compound & case & theory & remark & result \\
\hline
one Cs atom on free-standing monolayer 1H-WSe2 with two neighbouring Se vacancies in the upper face & at the transition state for passing through & r2SCAN+rVV10 & - & z coordinate relative to the sheet's mid-plane -1.36 angstrom; q$_{Bader}$(Cs) 0.57 e; Cs magnetic moment (Hirshfeld) 0.01 μB; total magnetisation 1 μB; distance of closest approach between Cs and Se atoms 2.72 angstrom; distance of closest approach between Cs and W atoms 2.73 angstrom \\
monoclinic ZrO$_2$ & interstitial N atom, spin state with total moment 1 μB for defect charge +4 and 0 μB for defect charge +3, metastable form of the defect at charge +3 & DD-r2SCAN & one charge is never the lowest (negative U) & mass-weighted atomic displacement between the relaxed +4 and +3 charge states 2.17 amu^½ Å; max. atomic displacement, +4/+3 0.26 angstrom \\